We ran LDA on Al2S3 (P-3m1) and found that its shear modulus (Hill average) is 25.14 GPa, its Young's modulus (Hill average) is 63.90 GPa, its elastic constant C11 is 171.6 GPa, its elastic constant C12 is 48.88 GPa and its elastic constant C13 is 10.18 GPa.
We ran SevenNet-0 (machine-learned potential) on scandium niobate (Cmmm) and found that its shear modulus (Hill average) is 75.65 GPa, its Young's modulus (Hill average) is 198.7 GPa, its Poisson's ratio (Hill average) is 0.314, its longitudinal speed of sound in a polycrystal is 7.842 km/s, its transverse speed of sound in a polycrystal is 4.088 km/s and its elastic Debye temperature is 589.3 K.
We ran PBE+D3(BJ) on epsilon-indium monoselenide and found that its shear modulus (Hill average) is 14.43 GPa, its Young's modulus (Hill average) is 36.69 GPa, its elastic constant C11 is 61.65 GPa, its elastic constant C12 is 22.35 GPa and its elastic constant C13 is 13.44 GPa.
When ordered Mg₀.₂Cd₀.₈O (R3m) is calculated with LDA, the shear modulus (Hill average) is 18.36 GPa, the Young's modulus (Hill average) is 52.37 GPa, the elastic constant C11 is 146.4 GPa, the elastic constant C12 is 97.76 GPa, the elastic constant C13 is 98.85 GPa and the elastic constant C33 is 189.4 GPa.